{"formula": "sapphire (alumina)", "case": "O_{i}–O_{i}, charge -1, spin 1/2, about C1 symmetry, nucleus: Al with 7 O at 1.89 to 2.17 Å, 1.91 Å from the atom with the most spin", "xc": "hybrid DFT (HSE06)", "remark": "this charge is never the stable one", "quadrupole coupling constant C_Q(²⁷Al) [MHz]": 3.63, "EFG asymmetry (V_xx − V_yy)/V_zz": 0.58, "atomic spin population (Voronoi partitioning) [electrons]": -0.007, "s-projected spin magnetization within the atom's PAW sphere [electrons]": -0.004, "atomic p spin population ρ_p (PAW sphere) [electrons]": -0.004}
{"formula": "aluminum nitride", "case": "C_{i} center, charge +1, spin 1/2, about Cs symmetry, nucleus: Al with 4 N at 1.84 to 1.91 Å, 1.91 Å from the atom with the most spin", "xc": "DD-PBE0 on HSE06 geometries", "quadrupole coupling constant C_Q(²⁷Al) [MHz]": 15.5, "atomic spin population (Voronoi partitioning) [electrons]": 0.000}